{"formula": "amorphous In-Ga-Zn-O (In:Ga:Zn = 2:2:1)", "case": "O atom (bonded to 3 Ga at 1.89 to 1.94 Å), pristine structure from quench run 4", "xc": "LAK on r2SCAN geometries", "remark": "such values missed their lab check; a learned potential made the glass", "¹⁷O NMR quadrupolar coupling parameter C_Q [MHz]": 5.12}
{"formula": "polar orthorhombic (Pca21) HfO₂ with Be on 3.12% of the cation sites and compensating vacancies on 1.56% of the O sites", "case": "Hf₃₁BeO₆₃ SQS (one configuration), (001) film, in-plane strain -2% biaxial, single domain, long axis labelled 1, polarization axis labelled 3 with its sense taken from the fluorite parent", "xc": "r²SCAN", "remark": "not checked against measurements", "e33 piezoelectric coefficient [C/m²]": -0.94, "e31 piezoelectric coefficient [C/m²]": -0.99, "e32 piezoelectric coefficient [C/m²]": -1.49, "e15 piezoelectric coefficient [C/m²]": 0.01, "e24 piezoelectric coefficient [C/m²]": 0.73}